At the transition-state theory on ωB97M-V//r²SCAN+rVV10 with a CCSD(T) cluster correction level, the reaction Si-H* + BCl3 → Si-BCl2* + HCl (ligand exchange on a hydrogen-ended surface) on H-passivated Si(100)-(2×1), each dimer atom bonded to one H (A = 1.18 nm² per surface cell) (remark: not checked against measurements) shows a common logarithm of the barrier-crossing frequency per free site, in s⁻¹, from the gas at 1 Torr and 100 °C of -17.2, a common logarithm of the barrier-crossing frequency per free site, in s⁻¹, from the gas at 1 Torr and 200 °C of -13.1, a common logarithm of the barrier-crossing frequency per free site, in s⁻¹, from the gas at 1 Torr and 300 °C of -10.4, a common logarithm of the barrier-crossing frequency per free site, in s⁻¹, from the gas at 1 Torr and 400 °C of -8.5, a common logarithm of the rate constant in s⁻¹ for the adsorbed reactant to cross the barrier at 100 °C of -10.2 and a common logarithm of the rate constant in s⁻¹ for the adsorbed reactant to cross the barrier at 200 °C of -5.4.